interstitial O at the asymmetric 70° grain boundary (10 -6 -4 1)/(8 -6 -2 -9) in hcp Ru, site ranked 115 of 137 from the most stable by a learned potential, 0.99 solute atoms per nm² by r²SCAN -> shortest O-Ru contact 2.03 Å, Q_Bader of solute O -0.98 e, volume of the Voronoi polyhedron around the O solute 11.2 Å3